bare Mo(110), reaction MoCl5 → MoCl4* + Cl* at a full inhibitor layer of diethyl disulfide (bound by Et2S2 → 2 C2H5S*; 2.6 per nm²), 1.54 nm² cell by rev-vdW-DF2//r2SCAN+rVV10 (remark: not checked against measurements; the inhibitors move aside, over an unknown barrier) -> reaction energy from the separated reactants to the adsorbed products -4.45 eV
bare ruthenium(0001), reaction [C4H7O]* + Hf(MeCp)2Me(OMe) → Me* + [C4H7O]Hf(MeCp)2(OMe)* (Hf(MeCp)2Me(OMe) = methoxo(methyl)bis(methylcyclopentadienyl)hafnium) at a full inhibitor layer of butanal (bound by butanal → C4H7O* + ½ H2; 3.8 per nm²), surface cell area 1.57 nm² by optB88-vdW//r2SCAN+rVV10 (remark: not checked against measurements; a product has no bond to the surface, and might desorb) -> reaction energy from the separated reactants to the adsorbed products -1.28 eV